compound & space group & case & functional & remark & result \\
\hline
amorphous 1:3:2 indium-gallium-zinc oxide & - & O atom (bonded to 2 In and 2 Ga; 4.00 Å from the defect) at interstitial H (charge -1; as a hydroxyl; nearest metals Zn at 2.6 Å, Zn at 2.7 Å, Ga at 2.7 Å, In at 2.8 Å and Ga at 2.9 Å) & HSE06 on r2SCAN geometries & such values missed their lab check; a learned potential made the glass; metals trap two of the electrons, and in HSE06 such forms are almost never as stable as charge +1 & ¹⁷O quadrupole coupling constant (C_Q) -2.94 MHz \\
EtSH adsorbed on bare Ge(111), with adatoms and rest atoms (2×2) & - & coverage 0.60 per nm², intact & r2SCAN+rVV10 & a bond of the surface opens & shortest adsorbate–surface S–Ge distance 2.45 angstrom; maximum change in S–H bond length upon adsorption 0.028 angstrom; maximum change in S–C bond length upon adsorption 0.014 angstrom \\
NH3 adsorbed on Ru(0001) precovered with 11.8 F per nm² & - & 1.02 nm² cell & rev-vdW-DF2 & this method missed its lab check on clean surfaces & adsorption energy ΔE$_{ads}$ (exothermic negative) -2.17 eV; change in adsorption energy relative to the clean surface (positive = weaker binding) -0.98 eV \\
aqueous cleavage of the Si-Si bond of SiF3-SiH2CH3 (a cluster model of carbon-doped silicon) by F⁻ & - & 3 added explicit waters, c(etchant) = 1 mol/L, along the associative path & r2SCAN-D4/SMD//B3LYP-D4 & this method missed its lab check; no saddle was found, so a constrained structure stands in for it & ΔG$_{TS1}$ relative to the sum of the isolated reactants (Si–F bond making, T = 25 °C) 28.1 kJ/mol \\
the reactant complex of the gas-phase abstraction Ir(Me-amd)(CO)2 + Cl → Ir(CH3NC(CH3)NCH2)(CO)2 + HCl & - & doublet; Me-amd: N,N'-dimethylacetamidinate & PBE0-D3(BJ)//ωB97X-D3(BJ) & not checked against measurements & enthalpy relative to the separated reactants at 298 K -182.3 kJ/mol \\
amorphous 1:1:4 indium-gallium-zinc oxide & - & O atom (bonded to 1 In, 1 Ga and 2 Zn at 1.86 to 2.40 Å), melt-quench model no. 6, without defects & r2SCAN meta-GGA & such values missed their lab check; a learned potential made the glass & ¹⁷O quadrupole coupling constant (C_Q) -3.30 MHz; EFG tensor asymmetry 0.57 \\
initial intermediate formed as H$_3$PO$_4$ with H$_3$O⁺ breaks the Si-N bond of the silicon nitride model cluster Si(NH$_2$)F$_2$-N(SiH$_3$)$_2$ in aqueous solution & - & 3 further explicit waters, etchant at 1 mol/L, its parts already together, associative path; at this point: adduct & ωB97M-V/SMD//B3LYP-D4 & - & bond order (Wiberg) of the Si–N linkage to the departing fragment 0.79; q$_{IAO}$(central Si) 1.91 e; intrinsic atomic orbital (IAO) charge of the departing nitrogen -1.32 e; WBI(Si–O, new bond) 0.47 \\
TaN (tantalum(III) nitride) & P$\bar{6}$m2, hexagonal & one added atom of silver, kick-out configuration on an N site & r2SCAN meta-GGA & - & partial charge on silver from Bader analysis -0.65 e; magnetic moment on the Ag atom 0.09 μB; defect relaxation volume 26.6 Å3; shortest silver-nitrogen distance 2.00 angstrom; shortest silver-tantalum distance 2.42 angstrom \\
reaction Ni(tmeda)Cl2* + Al(N(CH3)2)2* → Ni(tmeda)Cl* + Al(N(CH3)2)2Cl* on Al-terminated NiAl(100) & - & tmeda: tetramethylethylenediamine & r2SCAN+rVV10//rev-vdW-DF2 & the same calculation in rev-vdW-DF2 missed its lab check; the barrier may be far too high, as the path may not begin at the reactant's lowest pose & E$_a$ relative to separately adsorbed reactants 1.45 eV \\
rutile germanium(IV) oxide & - & Mo atom occupying a Ge lattice site, charge 0, spin 1, about D2h symmetry, nucleus: Ge with 6 O at 1.88 to 1.90 Å, 3.45 Å from the atom with the most spin, mean of 4 alike & r2SCAN on HSE06 geometries & the isotropic part lacks core polarization & ⁷³Ge Fermi contact hyperfine interaction -6.08 MHz; anisotropic ⁷³Ge hyperfine coupling constant b (A∥ = a + 2b) -0.19 MHz \\
amorphous-phase Ga$_2$O$_3$ & - & H atom (neighbours Ga at 1.62 Å (which has 3 O), Ga at 1.92 Å (4 O); nearest O at 2.38 and 2.64 Å) at an O vacancy holding one H (charge +1; as H on metal; the missing O was bonded to 3 Ga; nearest metals Ga at 1.9 Å, Ga at 2.0 Å, Ga at 2.4 Å, Ga at 2.8 Å and Ga at 3.6 Å) & LAK on r2SCAN geometries & such values missed their lab check, which had only other elements; a learned potential made the glass & ²H quadrupole coupling constant C_Q 0.074 MHz; EFG tensor asymmetry 0.24 \\
loss of one I atom from adsorbed SiH$_2$I$_2$ to the Si/Ti-terminated Ti$_5$Si$_3$(0001) surface, leaving SiH$_2$I* and I* & - & - & harmonic transition-state theory on RPBE//rev-vdW-DF2 & the program warned about an electronic state; an adsorbate has partly split; it probably has a faster way to split & log10 of the forward rate constant in s⁻¹ at 200 °C 9.7; log10 of the forward rate constant in s⁻¹ at 300 °C 10.2; log10 of the forward rate constant in s⁻¹ at 400 °C 10.5 \\
tetragonal (P42/nmc) ZrO$_2$:Al,H with Al at a cation-site fraction of 3.12% and H at an anion-site fraction of 1.56% & - & fully relaxed, single Zr$_{31}$AlO$_{63}$H SQS & r2SCAN+rVV10 & this method missed its lab check & ⟨ε^S⟩, static relative permittivity 44.5; smallest principal component of the clamped static dielectric tensor 18.7; intermediate principal clamped static permittivity ε^S 56.3; largest principal static ε$_r$ at constant strain 58.6 \\
amorphous 1:4:1 indium-gallium-zinc oxide & - & O atom (bonded to 3 Ga; 3.09 Å from the defect) at an O vacancy (charge 0; the missing O was bonded to 1 In, 1 Ga and 1 Zn; nearest metals Ga at 1.5 Å, In at 1.6 Å, Zn at 2.2 Å, Ga at 3.3 Å and Ga at 3.6 Å) & r2SCAN meta-GGA & such values missed their lab check; a learned potential made the glass & ¹⁷O quadrupole coupling constant (C_Q) 5.46 MHz; EFG tensor asymmetry 0.25 \\
bare m-ZrO$_2$($\bar{1}$11) with adsorbed CF & - & molecular adsorption, coverage 0.75 nm⁻² & HSE06-D3//r2SCAN+rVV10 & not checked against measurements; at best metastable, as a reacted form is lower in r2SCAN+rVV10; a bond of the surface opens & adsorbate binding energy E$_b$ (more negative = stronger binding) -2.71 eV \\
wurtzite GaN & P63mc & Mn on Ga's site next to Sc on Ga's site, charge 0, spin 2, about Cs symmetry, nucleus: Sc with 4 N at 2.05 to 2.09 Å, part of the defect, 3.17 Å from the atom with the most spin & r2SCAN on HSE06 geometries & transition-metal guests' couplings missed their lab check & scandium-45 isotropic hyperfine constant 0.95 MHz; axial anisotropic part b of the scandium-45 hyperfine tensor (A∥ = a + 2b) 0.53 MHz \\